Simulation summary

- C14H10N4S4 [C2/m], -3.6% uniaxial strain along [001]: rVV10 volume 10.9 Å³/atom
- V2CAs2 [R-3m, rhombohedral], (0001)-plane biaxial strain: +0.75%: r2SCAN+D3(BJ) volume 14.7 Å³/atom
- C2H6N10S2 [P-1, triclinic], (001)-plane biaxial strain: +0.5%: HSE06+D3 volume 10.8 Å³/atom
- MgZn2O3 [P3m1]: DFT (r2SCAN) volume 11.8 Å³/atom